Calculated properties

Mn4VTi3B4 in Amm2, no. 38 by PBEsol -> avg. distance from Ti to its 15 NNs 2.581 angstrom